Calculated properties

According to HSE06, an O substitutional in a sheet of C (1 in every 32 substituted) has an electron affinity of 3.5 eV.
According to PBE, the (100) In1 N2 Sc1 surface in C2/m, No. 12 (film 20.4 angstroms in thickness) has an electron affinity of 2.4 eV.
At the PBE+D3(BJ) level, a nanosheet of paraguanajuatite (Bi2Se3) (1 monolayer) shows an electron affinity of 5.0 eV.
At the PBEsol level, the (100) surface of B-type Sc2O3 in C2/m (10.8 Å film) shows an electron affinity of 2.5 eV.